Simulation summary

| Formula | Symmetry | System | Theory | Remark | Result |
|---|---|---|---|---|---|
| V$_3$NbSi$_4$ | Pmmm | - | DFT-r2SCAN | - | ρ 5.512 g/cm^3; average distance from each atom to its closest neighbor 2.520 Å; lattice constant a 3.390 Å; b-axis length 3.728 Å; lattice parameter c 8.535 Å; V-site bond length averaged over the 12 nearest neighbours 2.675 Å |
| PbRuBa$_2$O$_6$ | P4/mmm | - | DFT-PBEsol | doubtful | DOS near E$_F$ (about ±0.2 eV) 0.210 states/eV per atom; degree of spin polarisation around E$_F$ -38.04 % |
| NbScBa$_2$O$_6$ | Fm-3m | on the lattice of Ba2YNbO6 | DFT-PBE | - | calculated direct gap E$_g$,dir 2.571 eV |
| SnGeSeTe | - | nanosheet, +1.6% uniaxial strain in its plane, at right angles to a shortest lattice vector, other dimensions held | PET-MAD-S 1.6 (machine-learned potential) | doubtful: it relaxed to a cell whose proportions differ from the given one's by over 8% | energy difference ΔE with respect to the unstrained lattice 0.888 meV/atom; 2D uniaxial stress σ (positive in tension) 0.275 N/m |